low-density amorphous InGaZnO₄ (5.24 g/cm³) with one O atom replaced by F / r2SCAN meta-GGA (remark: a learned potential made the glass; not checked against measurements; a lower hop is often missed; one hop doesn't show how mobile it is) / site-to-site σ of the lowest single-hop barrier, F moving in charge state +1: 0.66 eV
O interstitial in amorphous In₂O₃ / HSE06 (relaxed in HSE06) (remark: a learned potential made the glass; not checked against measurements; it may sooner change its charge at most sites; a lower hop is often missed) / standard deviation over sites of the lowest single-hop barrier (charge 0, the O-O bond passes to another pair of O): 0.18 eV